Computed values

formula & symmetry & functional & bulk modulus B0 [GPa] \\
\hline
Sr₂MnCl₆ & P2₁/c & r²SCAN+U & 28 \\
Y2Rh2In & P4/mbm & r2SCAN & 104 \\